First-principles data

compound; case; theory; remark; shortest distance from the molecule's H to the surface's H [Å]; net Bader charge of the adsorbed molecule [e]
AlN(0001) with 0.75 ML NH2 + 0.25 ML NH3 on the surface Al atoms; tetrakis(dimethylamido)molybdenum adsorbed, 1.00 nm² cell; r2SCAN+rVV10; the polar slab has an unscreened field; 2.27; -0.01